First-principles data

Crystal	Space group	Theory	Plasma frequency [eV]	Rms Fermi velocity [×10⁵ m/s]	Resistivity times mean free path [×10⁻¹⁶ Ω m²]	Lowest plasma frequency [eV]	Highest plasma frequency [eV]	Resistivity times mean free path along best axis [×10⁻¹⁶ Ω m²]
tetragonal Ga4AuPd3Y2	P-4m2	r²SCAN	5.16	5.88	11.4	3.92	5.68	9.42